Compound; Symmetry; System; Theory; Remark; Formation enthalpy [eV]
YCo2Zn10; No. 12; neutral Zn-on-Co antisite, vs. pure elements, 26 atoms/cell; PET-OMat-S (machine-learned potential); -; -0.05
Cd4HgZnS6; No. 156; neutral vacancy on the S sublattice (site 1 of 6), vs. pure elements, 36 atoms/cell; DFT (LDA); doubtful: it includes the strain energy of another functional's geometry; 3.27
Pt7Ag; No. 225; neutral vacancy on the Pt sublattice (next to 12 Pt), 32-atom cell, Ag-rich growth conditions; DFT-PBEsol; -; 1.72
ScZnIn2; No. 63; neutral vacancy on the Zn sublattice, vs. pure elements, 32 atoms/cell; DFT-PBEsol; -; 0.78
CaIr2Ge2; No. 139; neutral Ar interstitial, vs. pure elements, 25 atoms/cell; AM05; doubtful: it includes the strain energy of another functional's geometry; 6.66
Cs2AuBr7; No. 139; neutral interstitial Au, vs. pure elements, 30 atoms/cell; r2SCAN+rVV10; doubtful: the cell, or its vacuum, may be too small for this result; 1.35
Ca5MgGa2; Fmmm; neutral Mg vacancy, 32-atom cell, from the pure elements; hybrid DFT (HSE06); doubtful: it includes the strain energy of another functional's geometry; 0.44
IrNi3Ge2; No. 26; neutral vacancy on the Ni sublattice (4-fold site), vs. pure elements, 24 atoms/cell; optB88-vdW; doubtful: it includes the strain energy of another functional's geometry; 0.15
In2STe2; Cm; neutral S-on-Te antisite, 35-atom cell, from the pure elements; DFT (r2SCAN); -; -0.38
RbLiSe; No. 129; neutral Li-on-Se antisite, vs. pure elements, 24 atoms/cell; PBEsol+D3(BJ); doubtful: it includes the strain energy of another functional's geometry; 5.45
Ta3NbW2C3; No. 156; neutral vacancy on the W sublattice (site 1 of 2), vs. pure elements, 36 atoms/cell; DFT (r2SCAN); -; 2.58
HfSnS2Te2; P-3m1; neutral H interstitial, 24-atom cell, from the pure elements; MACE-MPA-0 (machine-learned potential); doubtful: it includes the strain energy of another functional's geometry; 0.34
Ru3PdAl4; No. 47; neutral Ru-on-Al antisite (next to 6 Al and 8 Ru), vs. pure elements, 32 atoms/cell; PET-MAD-S 1.6 (machine-learned potential); -; 2.99
Ruddlesden-Popper Sr3Mn2O7; -; neutral vacancy on the Mn sublattice, vs. pure elements, 48 atoms/cell; DFT-PBEsol; "not the ground state; doubtful: the cell isn't fully relaxed"; 7.18
NbOBr3; No. 113; neutral vacancy on the Nb sublattice, vs. pure elements, 40 atoms/cell; HSE06+D3(BJ); doubtful: it includes the strain energy of another functional's geometry; 8.86
AgRhGeS4; No. 74; neutral S-on-Ge antisite, vs. pure elements, 28 atoms/cell; PET-OMat-S+D3(BJ) (machine-learned potential); -; 2.33
ordered GaAs0.4Sb0.6; No. 8; neutral vacancy on the Ga sublattice (site 3 of 5), vs. pure elements, 30 atoms/cell; r2SCAN+D3(BJ)-ATM; doubtful; 2.86
Y2SiMoO8; No. 5; neutral interstitial Mo, vs. pure elements, 24 atoms/cell; LAK; doubtful: it includes the strain energy of another functional's geometry; 3.60
TiBr2I; Amm2; neutral I interstitial, 32-atom cell, from the pure elements; SevenNet-l3i5 (machine-learned potential); doubtful: it includes the strain energy of another functional's geometry; 0.92
La3Sb2S; No. 164; neutral interstitial Sb, vs. pure elements, 24 atoms/cell; SCAN; doubtful: it includes the strain energy of another functional's geometry; 1.86
TiPtTe4; No. 164; neutral vacancy on the Te sublattice (next to 3 Pt), vs. pure elements, 24 atoms/cell; rVV10; -; 1.58
Rb2Ti6O13; C2/m; neutral O interstitial, 42-atom cell, from the pure elements; hybrid DFT (HSE06); -; 1.18
MgCd3O4; Cmmm; neutral H interstitial, 32-atom cell, from the pure elements; SCAN; doubtful: it includes the strain energy of another functional's geometry; 1.04
Li2SrSiO4; No. 121; neutral vacancy on the Li sublattice, vs. pure elements, 32 atoms/cell; DFT-PBEsol; -; 4.50